Computed values

* fluorine-functionalized amorphous HfO2 at a coverage of 6.7 F/nm², tricarbonyl(trimethylenemethane)ruthenium adsorbed on a full inhibitor layer of aniline (bound by aniline → aniline*; 3.3 per nm²), in-plane cell area 1.19 nm²: transition-state theory on r2SCAN+rVV10 (remark: not checked against measurements; one patch of a glass that a learned potential made; the slab has a lower form; with estimated vibrations) Arrhenius activation energy of molecular desorption (250 °C) 0.50 eV, log10 of the prefactor of molecular desorption in s⁻¹ (250 °C) 17.6, log10 of the rate constant of molecular desorption in s⁻¹ (150 °C) 11.6, log10 of the rate constant of molecular desorption in s⁻¹ (250 °C) 12.7